First-principles data

Within HSE06@PBE, BaSrZr2O6 (R3m, #160) (+2.25% biaxial strain in the (0001) plane, other dimensions held) is found to have a calculated electronic band gap of 5.03 eV.
Within PBE, CoCdB2 (Amm2, #38) is found to have a DOS within ~0.2 eV of E_F of 0.548 states/eV per atom and a mean Fermi velocity ⟨v_F⟩ of 2.960 10⁵ m/s.
Cu2CdSnO4 (P-31m) was studied in PBEsol, where its ΔH_f equals -1.01 eV per atom.
Within PBEsol, AgCu7O4 (P2/m, #10) (+0.75% biaxial strain in the (010) plane) (remark: doubtful) is found to have a direction-averaged hole mass m_h (harmonic mean) of 0.848 m_e.